Calculated properties

[r²SCAN with HSE06 band edges] calcium magnesium nitride (CaMg2N2) in #164, C_{N}: zero-phonon transition energy for electron capture by the q = 0 defect = 1.80 eV, reorganization energy for electron capture by the q = 0 defect = 0.63 eV, avg. phonon energy (e⁻ capture at q = 0) = 58 meV, lower limit of the Huang-Rhys parameter for electron capture at q = 0 = 10.8, configuration-coordinate crossing-point barrier for electron capture by the 0 charge state = 0.55 eV, PL peak position for radiative electron capture by the 0 charge state = 1.18 eV
[r2SCAN meta-GGA] Sr2Pt4Al3Sn in P-4m2, (100) surface, ending in SrPt2AlSn over SrPt2Al2 and, on the other side, ending in SrPt2Al2 over SrPt2AlSn: average surface energy = 1.03 J m-2, mean surface stress (fxx + fyy)/2 (tension positive) = 1.2 N/m
[DD-RSH-CAM] beta-cadmium diphosphide, Si_{P}, Wyckoff 8b, (x, y, z) = (0.19, 0.71, 0.43): (+/0) charge transition level above the VBM = 0.28 eV, (+/0) charge transition level below the CBM = 1.92 eV, (0/-) charge transition level above the VBM = 0.82 eV, (0/-) charge transition level below the CBM = 1.38 eV
[r²SCAN on a learned potential's paths] indium orthovanadate (InVO4) in #63, migration of the In vacancy, ion charge: 3, path: the easiest that leads in all three directions: migration barrier Em for 3D percolation = 3.40 eV
[r2SCAN meta-GGA] V0.25Cr0.75 in #229, substitutionally disordered alloy: average sphere-integrated spin moment magnitude per Cr atom = 2.29 μ_B, average sphere-integrated spin moment magnitude per V atom = 1.20 μ_B
[r2SCAN meta-GGA] NaNbO2F2 in P21/c, (100) surface, ending in F over Na: isotropic surface stress f (tensile positive) = -0.2 N/m
[r²SCAN+rVV10] monopotassium oxalate (KHC2O4) in #14, (11-2) surface, O-terminated, with K beneath: occupied surface-state level above the bulk VBM = 0.35 eV, isotropic surface stress f (tensile positive) = -0.1 N/m
[r²SCAN with HSE06 band edges] magnesium gallium oxide (MgGa4O7) in #15, Li_{Mg}, growth conditions giving the lowest defect formation energy (remark: further charges may be stable): energy of formation for net charge 0 with the electron chemical potential at the VBM = 2.30 eV, energy of formation for net charge -1 with the electron chemical potential at the VBM = 3.94 eV
[r²SCAN+U] Sr3Fe2O5 in Immm, (011) surface, ending in half a plane of Sr over O, Sr and O: computed band gap at the surface = 1.45 eV
[r²SCAN with HSE06 band edges] polonium(IV) oxide (PoO2) in #225, N_{O}, growth conditions giving the lowest defect formation energy: energy of formation for net charge +3 with the electron chemical potential at the VBM = -0.29 eV, energy of formation for net charge +2 with the electron chemical potential at the VBM = 0.90 eV, energy of formation for net charge 0 with the electron chemical potential at the VBM = 3.87 eV, energy of formation for net charge -1 with the electron chemical potential at the VBM = 4.55 eV
[r2SCAN meta-GGA] cubic rhenium(VI) oxide: shortest Re–O bond length = 1.87 Å
[HSE06 hybrid DFT] ZnScInS4 in Imma, (001) surface, ending in half a plane of Zn over In2S4, from the bulk band edges: electron affinity χ = 4.58 eV
[r2SCAN meta-GGA] LaGaOS2(111) slab in #57, GaS2-terminated, with O beneath: outward relaxation of surface Ga atoms relative to the slab center = -0.03 Å
[r²SCAN with HSE06 band edges] GeIrSe in #4, Sb_{Se}, site at 0.15 0.75 0.62, multiplicity 2, Wyckoff letter a: (0/-) charge transition level above the VBM = 0.01 eV, (0/-) charge transition level below the CBM = 1.34 eV
[r2SCAN meta-GGA] intermetallic SrIrIn5(101) slab in #123, terminated by half a layer of Sr, with In beneath: surface energy σ = 0.82 J m-2
[HSE06 hybrid DFT] monoclinic yttrium orthoniobate, Nb_{i}: (2+/+) charge transition level above the VBM = 3.45 eV, (2+/+) charge transition level below the CBM = 1.79 eV, (+/0) charge transition level above the VBM = 3.60 eV, (+/0) charge transition level below the CBM = 1.64 eV, (0/-) charge transition level above the VBM = 4.27 eV, (0/-) charge transition level below the CBM = 0.97 eV
[HSE06 hybrid DFT] Na3AlS3 in P21/c, (10-2) surface, ending in Na over Na and 2 S, from the bulk band edges: E_vac − E_VBM = 4.98 eV
[HSE06 hybrid DFT] ilmenite-type zinc metagermanate(0001) slab in #148, Zn-terminated, with 3 O beneath, from the bulk band edges: E_vac − E_VBM = 7.51 eV
[r2SCAN meta-GGA] Pd13Te3 in Fd-3m, neutral Pd vacancy, site 8a at 0.12 0.12 0.12, Pd-rich: defect formation energy (no ionic relaxation) = 0.35 eV, Δμ_tot = 0.0 μ_B
[HSE06 hybrid DFT] C15H10Cl2O in #2, Vac_{H}, Wyckoff position 2i (0.39, 0.85, 0.26) (remark: further charges may be stable): (+/0) charge transition level above the VBM = 0.85 eV, (+/0) charge transition level below the CBM = 2.11 eV
[HSE06 hybrid DFT] V3O5F3 in Cc, (010) surface, ending in F over F and 2 O, from the bulk band edges: electron affinity χ = 6.15 eV
[r²SCAN with HSE06 band edges] marcasite-type iron diphosphide in #58, N_{P}: zero-phonon transition energy for electron capture by the q = +1 defect = 0.87 eV, reorganization energy for electron capture by the q = +1 defect = 0.22 eV, avg. phonon energy (e⁻ capture at q = +1) = 47 meV, lower limit of the Huang-Rhys parameter for electron capture at q = +1 = 4.8, configuration-coordinate crossing-point barrier for electron capture by the +1 charge state = 0.47 eV, PL peak position for radiative electron capture by the +1 charge state = 0.65 eV
[r²SCAN+rVV10] Sr8Bi4OF2(103) slab in #139, SrO-terminated, with Sr beneath, from the bulk band edges: E_vac − E_VBM = 2.30 eV
[r²SCAN with HSE06 band edges] barium zirconium oxide (BaZrO3) in #167, Vac_{O}, growth conditions giving the lowest defect formation energy (remark: further charges may be stable): energy of formation for net charge +2 with the electron chemical potential at the VBM = -6.49 eV, energy of formation for net charge +1 with the electron chemical potential at the VBM = -3.20 eV, energy of formation for net charge 0 with the electron chemical potential at the VBM = 1.07 eV
[r2SCAN meta-GGA] Yb2(C2O4)(HPO3)2·4H2O in P-1, (010) surface, ending in H over O, O, H, H and P, from the bulk band edges: E_vac − E_VBM = 7.28 eV
[HSE06 hybrid DFT] KNa2P3O9(010) slab in #2, terminated by half a layer of O, with K, half a layer of O and P beneath, from the bulk band edges: electron affinity χ = 1.20 eV
[HSE06 hybrid DFT] monoclinic silver antimony disulfide(101) slab in #15, terminated by half a layer of Ag, with S beneath, from the bulk band edges: electron affinity χ = 3.35 eV
[r²SCAN+rVV10 with HSE06 band edges] InGaS3 in Cmc21, Tb on In's site: number of unpaired spins in the +1 charge state (4f electrons not counted) = 1, number of unpaired spins in the 0 charge state (4f electrons not counted) = 0.00
[r²SCAN+rVV10] silver bismuth telluride (Ag3BiTe4) in #12, (100) surface, AgBiTe2-terminated, with Te beneath: workfunction = 4.70 eV
[r2SCAN meta-GGA] Ca4Ir0.5Pt0.5O6 in #167, substitutionally disordered alloy: average sphere-integrated spin moment magnitude per Ir atom = 0.46 μ_B
[r²SCAN with HSE06 band edges] Ga3AlP4 in P-43m, Fe on Ga's site, in the growth that favours it most: formation energy with the Fermi level at midgap = 1.47 eV
[r2SCAN meta-GGA] rhodium boride (Rh5B4) in #194, (10-10) surface, terminated by half a layer of Rh, with Rh3B4 beneath: surface energy σ = 2.57 J m-2